Q: What does r2SCAN, intrinsic part, bands filled at 300 K give for ZnPt3MgLi in P3m1?
A: The spin Hall conductivity in r2SCAN is 245 ħ/e S/cm and the spin Hall conductivity in r2SCAN with the spin along its own flow is 30 ħ/e S/cm.

Q: What does r2SCAN, intrinsic part, bands filled at 300 K give for Pb2Y in Cmcm?
A: The spin Hall conductivity in r2SCAN is 51 ħ/e S/cm and the spin Hall conductivity in r2SCAN with the spin along its own flow is 450 ħ/e S/cm.

Task: estimate the r2SCAN, intrinsic part, bands filled at 300 K result for PtKAs in P213.
Answer: spin Hall conductivity in r2SCAN 305 ħ/e S/cm and spin Hall conductivity in r2SCAN with the spin along its own flow 24 ħ/e S/cm

Task: estimate the r2SCAN, intrinsic part, bands filled at 300 K result for TlTaTe2 in P-6m2.
Answer: spin Hall conductivity in r2SCAN 52 ħ/e S/cm and spin Hall conductivity in r2SCAN with the spin along its own flow 376 ħ/e S/cm

Q: What does r2SCAN, intrinsic part, bands filled at 300 K give for tantalum monoarsenide in I41md?
A: The spin Hall conductivity in r2SCAN is -372 ħ/e S/cm and the spin Hall conductivity in r2SCAN with the spin along its own flow is 126 ħ/e S/cm.

Q: What does r2SCAN, intrinsic part, bands filled at 300 K give for SnBi3IF in P-3m1?
A: The spin Hall conductivity in r2SCAN is 132 ħ/e S/cm and the spin Hall conductivity in r2SCAN with the spin along its own flow is 175 ħ/e S/cm.

Task: estimate the r2SCAN, intrinsic part, bands filled at 300 K result for WThN3 in Pm-3m.
Answer: spin Hall conductivity in r2SCAN -173 ħ/e S/cm and spin Hall conductivity in r2SCAN with the spin along its own flow 0 ħ/e S/cm